SnZrS4 in P-3m1, No. 164, neutral S on the Sn site, 24 atoms/cell / PBE+D3(BJ) / computed widest gap near the Fermi level 0.789 eV / computed gap between filled and empty levels 0.789 eV
In3AlN4 in P-43m, No. 215 / HSE06 / computed widest gap near the Fermi level 1.539 eV / computed gap between filled and empty levels 1.539 eV
cubic BaF2 in Fm-3m, Sr substituting for Ba, 1 in 8 / HSE06@PBE / computed widest gap near the Fermi level 8.674 eV / computed gap between filled and empty levels 8.674 eV; vs measured: undoped BaF2 (cubic fluorite, Fm-3m): band gap 11.0 eV
MoWO6 in Pm, No. 6, neutral Mo monovacancy, 32 atoms/cell / PBE / computed widest gap near the Fermi level 0.851 eV / computed gap between filled and empty levels 0.642 eV